Calculated properties

We ran DFT-r2SCAN on copper on the silicon sublattice at the C-core 90° Shockley partial dislocation in CSi (space group F-43m, #216) (Burgers vector 1/6⟨112⟩, line along ⟨110⟩, glide plane (111), core structure: glide set, with the double-period reconstruction, one defect per 12.3 Å of line) and found that its distance between copper and its closest atom in the bulk, charge 0 is 2.00 Å, its Löwdin atomic charge on Cu in the bulk (q = 0) is 1.11 e, its Hirshfeld magnetic moment of Cu in the bulk in charge state 0 is 0.74 μ_B and its ΔV_rel (bulk, q = 0) is 3.1 Å3.

We ran DFT-r2SCAN on Cu substituting for Ge at the Lomer dislocation in Ge (space group Fd-3m, #227) (Burgers vector 1/2⟨110⟩, line along ⟨110⟩, glide plane (001), core structure: 5/7 ring, one defect per 16.1 Å of line) (remark: the crystal between the cell's cores is strongly sheared) and found that its shortest interatomic distance to Cu at the core in charge state -1 is 2.34 Å, its Löwdin Q(Cu), core site, charge state -1 is 0.77 e, its distance of the lowest-energy site from the dislocation core centre, charge state -1 is 8.9 Å and its ΔV/V (Voronoi) of its most favorable site in the clean core (q = -1) is 2.0 %.